Calculated properties

1. reaction of GeH4 with (CH3)3CNH2 to form GeH3NHC(CH3)3 and H2 in the gas phase: transition-state theory with Eckart tunneling on CCSD(T)//ωB97X-D3(BJ) (remark: the same calculation in ωB97M-V missed its lab check on rates; its basis overbinds saddles with such heavy atoms, so the barrier is probably too low) log10 of the rate constant in cm³ molecule⁻¹ s⁻¹ (100 °C, high-pressure limit) -41.1, log10 of the rate constant in cm³ molecule⁻¹ s⁻¹ (200 °C, high-pressure limit) -35.4, log10 of the rate constant in cm³ molecule⁻¹ s⁻¹ (300 °C, high-pressure limit) -31.5, log10 of the rate constant in cm³ molecule⁻¹ s⁻¹ (400 °C, high-pressure limit) -28.8
2. HfZrO4 in Pc, W on Hf's site next to a vacancy of Zr, polar orthorhombic phase, Hf and Zr in alternate (001) planes, charge 0: r2SCAN Bader charge of O (mean over 2 atoms 3.1 Å from the defect's centre) -1.25 e, Bader charge of Zr (one atom 3.1 Å from the defect's centre) 2.63 e, Bader charge of O (one atom 3.6 Å from the defect's centre) -1.26 e, Bader charge of O (one atom 3.7 Å from the defect's centre) -1.31 e, Bader charge of Hf (one atom 3.8 Å from the defect's centre) 2.66 e, Bader charge of O (one atom 3.9 Å from the defect's centre) -1.31 e